DFT results

gaseous La(iPrCp)⁺, doublet, rearranged, cation of: (isopropylcyclopentadienyl)lanthanum; ωB97X-D3(BJ); Hirshfeld charge of the lanthanum atom 0.83 e; Hirshfeld Nα − Nβ for the La atom 0.86